First-principles data

DFT-HSE06 run on Li2HfMoO6 (R3), +1.6% biaxial strain in the (0001) plane finished: calculated E_gap = 4.5 eV
PBE0@PBE run on α-LiGaO2, -1% uniaxial strain parallel to [0001] finished: calculated E_gap = 6.5 eV [expt.: unstrained LiGaO2 (Pna21): band gap 5.2 eV]